r2SCAN+SOC run on Y7Rh3 (P63mc), point defect Zr_Y (site 1 of 3), 1 in 28 finished: DOS within ~0.4 eV of EF = 1.057 states/eV per atom
DFT-HSE06 run on antiperovskite tetramanganese nitride finished: DOS within ~0.4 eV of EF = 0.514 states/eV per atom, spin polarization around the Fermi energy = -84.70 %, maximum site-projected spin moment = 4.202 Bohr magnetons; vs experiment: ordered moment = 3.85 μB (ε, for Mn, 77 K, corner site Mn I (0,0,0), neutron diffraction)
HSE12s run on Zr3MoRh2 (P-3m1) finished: DOS within ~0.4 eV of EF = 0.410 states/eV per atom
r2SCAN+rVV10 run on MoSn4S10 (C2/m) finished: DOS within ~0.4 eV of EF = 0.197 states/eV per atom, spin polarization around the Fermi energy = 76.94 %, maximum site-projected spin moment = 1.484 Bohr magnetons
DFT-r2SCAN run on MnNi2Al4 (R-3m), neutral Ni vacancy, 28-atom cell finished: DOS within ~0.4 eV of EF = 0.393 states/eV per atom, spin polarization around the Fermi energy = -18.34 %, cell spin magnetic moment = 12.43 Bohr magnetons, maximum site-projected spin moment = 3.379 Bohr magnetons
DFT-HSE06 run on Si4C3Ge (Pmn21) finished: DOS within ~0.4 eV of EF = 0.092 states/eV per atom
DFT (LDA) run on Sr2PtZn3Ge4 (P-4m2), neutral point defect Ge_Zn (5-fold site), 30-atom cell finished: DOS within ~0.4 eV of EF = 0.302 states/eV per atom
DFT-PBEsol run on Hf2Zn3In (Fmmm), neutral point defect In_Hf (next to 2 Hf, 2 In and 10 Zn), 36-atom cell finished: DOS within ~0.4 eV of EF = 0.449 states/eV per atom
WC run on PdPtNi6B4 (Amm2) finished: DOS within ~0.4 eV of EF = 0.614 states/eV per atom
DFT-HSE06 run on TaMoNiAl (F-43m) (remark: doubtful: the average over energy may be far from the value at the Fermi level itself, and can even change the other way) finished: DOS within ~0.4 eV of EF = 0.204 states/eV per atom
DFT-HSE06 run on Y3Ru3Ga8 (C2/m), point defect Cu_Ru (4-fold site), 1 in 6 finished: DOS within ~0.4 eV of EF = 0.387 states/eV per atom
DFT-r2SCAN run on WGeSi (I4mm), neutral point defect V_W (next to 5 Ge and 5 Si), 36-atom cell finished: DOS within ~0.4 eV of EF = 0.207 states/eV per atom
SCAN run on BaSrPt2Pb6 (Amm2) finished: DOS within ~0.4 eV of EF = 0.379 states/eV per atom
DFT-HSE06 run on Sc2InS (R-3m) finished: DOS within ~0.4 eV of EF = 0.375 states/eV per atom
DFT-PBEsol run on Ag5Al (P4/mmm), neutral point defect V_Al, 24-atom cell (remark: doubtful) finished: DOS within ~0.4 eV of EF = 0.310 states/eV per atom
DFT-r2SCAN run on Ni7AgB4 (Immm), close pair finished: DOS within ~0.4 eV of EF = 0.556 states/eV per atom, pairwise interaction energy ΔE_int (positive = repulsive) = -0.085 eV